DFT results

Q: What does SevenNet-0 (machine-learned potential) give for NaYIn2Cl6 (R3)?
A: The min. optical phonon freq. at Γ (imag. as negative) is 29.81 cm-1.

Task: estimate the EAM (force field) result for Au5Ag (P-62m) ([0001]–[11-20] shear strain: +2.25%).
Answer: min. optical phonon freq. at Γ (imag. as negative) 50.47 cm-1